Simulation summary

* iron(II) tungstate (Cmmm): HSE06 calculated electronic band gap 0.74 eV
* Sr2NiRuO6 (Fm-3m): r²SCAN+U imaginary part of the dielectric constant due to interband transitions at 0.5 eV 1.3, imaginary part of the dielectric constant due to interband transitions at 0.75 eV 0.72, imaginary part of the dielectric constant due to interband transitions at 1 eV 0.64, imaginary part of the dielectric constant due to interband transitions at 1.25 eV 0.81, imaginary part of the dielectric constant due to interband transitions at 1.5 eV 1.1, imaginary part of the dielectric constant due to interband transitions at 2 eV 4.1
* Y3SbS2 (P-3m1): r2SCAN energy width ΔE of the hyperbolic window 0.00 eV, average interband contribution to Im(ε) in the 800–2500 nm range 19
* BaLaPd4 (F-43m): r2SCAN V_zz at the Ba nucleus 0.00 ×10²¹ V/m², V_zz at the La nucleus 0.00 ×10²¹ V/m², V_zz at the Pd nucleus -12.9 ×10²¹ V/m², asymmetry parameter of the electric field gradient at Pd 0.00, Pd NQCC (absolute value) 205 MHz, highest ν_NQR(Pd) 61.6 MHz
* Rb3Na3MgI8 (R-3m): r²SCAN+rVV10 average Bader charge of Rb 0.82 e, average Bader charge of Na 0.87 e, average Bader charge of Mg 1.68 e, average Bader charge of I -0.84 e
* CoPt6Ge (Fmmm): r2SCAN max. atomic-sphere spin moment m_s 2.09 Bohr magnetons
* SrLaGaO4 (I4mm): r2SCAN bulk modulus B 155 GPa
* ScRh2Ge (I4/mmm): r2SCAN ε′(633 nm) 8.6, imaginary relative permittivity (2nk) at 633 nm 16
* Sc6ZnP2 (P-62m): r2SCAN ρ × λ (worst axis) 49.0 ×10⁻¹⁶ Ω m², transport spin polarization 46 %
* Ca2Pd3Si5 (Ibam): r2SCAN stiffness matrix element C44 72.3 GPa, stiffness matrix element C55 37.1 GPa, stiffness matrix element C66 52.2 GPa
* BiAlS2 (P2/c): r2SCAN stiffness matrix element C11 223 GPa, stiffness matrix element C12 21.3 GPa, stiffness matrix element C13 41.3 GPa, stiffness matrix element C22 134 GPa, stiffness matrix element C23 52.1 GPa, stiffness matrix element C33 119 GPa
* KTlPuCl6 (P-31c): r²SCAN+rVV10 NN Pu–Cl separation 2.60 Å, NN K–Cl separation 3.11 Å, NN Tl–Cl separation 3.15 Å
* PrZnSbO (P4/nmm): r2SCAN stiffness matrix element C11 156 GPa, stiffness matrix element C12 32.1 GPa, stiffness matrix element C13 40.6 GPa, stiffness matrix element C33 90.9 GPa, stiffness matrix element C44 14.8 GPa, stiffness matrix element C66 32.2 GPa
* NiZnBi (P21/m): r2SCAN imaginary part of the dielectric constant due to interband transitions at 0.5 eV 59, imaginary part of the dielectric constant due to interband transitions at 0.75 eV 54, imaginary part of the dielectric constant due to interband transitions at 1 eV 47, imaginary part of the dielectric constant due to interband transitions at 1.25 eV 39, imaginary part of the dielectric constant due to interband transitions at 1.5 eV 38, imaginary part of the dielectric constant due to interband transitions at 2 eV 22
* TlCu2Te2 (I4/mmm): r2SCAN NN Cu–Te separation 2.61 Å, NN Tl–Te separation 3.60 Å
* Sr2BiTaO6 (P4mm): r²SCAN shifted to the HSE06 gap ordinary refractive index at 589 nm 2.14, n_c(589 nm) 2.34